{"compound": "BiSbSSe2", "space_group": "Pm", "method": "r²SCAN+D3(BJ)", "harmonic mean of the directional hole effective masses [m_0]": 0.595, "G_H [GPa]": 20.84, "modulus of elasticity (Hill average) [GPa]": 51.99, "mixing energy relative to Sb2SSe2 and Bi2SSe2 in the R3m structure [meV/atom]": 0.400, "isotropic Poisson ratio (VRH)": 0.247}
{"compound": "InMnF3", "space_group": "Ama2", "method": "r²SCAN+rVV10", "remark": "not the ground state; doubtful: it relaxed to a cell whose proportions differ from the given one's by over 8%", "harmonic mean of the directional hole effective masses [m_0]": 1.234, "largest local spin magnetic moment μ_spin [μB]": 4.260}
{"compound": "TlHfS2F", "space_group": "P21/m", "method": "r²SCAN", "remark": "doubtful", "harmonic mean of the directional hole effective masses [m_0]": 0.674}
{"compound": "Ga2AlAsS3", "space_group": "Cm", "method": "r²SCAN", "remark": "doubtful", "harmonic mean of the directional hole effective masses [m_0]": 0.715}
{"compound": "α-MgCl2", "space_group": "R-3m", "system": "sheet, 2 layers", "method": "rSCAN", "harmonic mean of the directional hole effective masses [m_0]": 6.405}
{"compound": "B2NP", "space_group": "Pmn21", "method": "r²SCAN", "harmonic mean of the directional hole effective masses [m_0]": 0.349}
{"compound": "gallium(II) sulfide", "space_group": "C2/m", "system": "isolated sheet, 2-layer slab", "method": "rVV10", "remark": "doubtful", "harmonic mean of the directional hole effective masses [m_0]": 2.061}
{"compound": "VNICl3", "space_group": "P-1", "system": "isolated sheet, 1 ML", "method": "rVV10", "remark": "doubtful", "harmonic mean of the directional hole effective masses [m_0]": 2.180}
{"compound": "Na2PtI6", "space_group": "R-3", "method": "HLE17", "harmonic mean of the directional hole effective masses [m_0]": 0.753}
{"compound": "Sr2HgAsSb", "space_group": "Cmc21", "method": "r²SCAN+D3(BJ)", "remark": "doubtful: the gap is so narrow that the bands may be inverted", "harmonic mean of the directional hole effective masses [m_0]": 0.279}
{"compound": "RuTlF6", "space_group": "R-3m", "method": "HSE", "remark": "doubtful", "harmonic mean of the directional hole effective masses [m_0]": 1.993}
{"compound": "KAg3ZrSeS3", "space_group": "R3m", "method": "GGA-PBEsol", "harmonic mean of the directional hole effective masses [m_0]": 0.949, "G_H [GPa]": 12.16, "modulus of elasticity (Hill average) [GPa]": 32.25, "Γ-point frequency of the computational cell's topmost phonon branch [1/cm]": 388.5, "isotropic Poisson ratio (VRH)": 0.325, "longitudinal wave speed c_L in a polycrystal [km/s]": 3.239}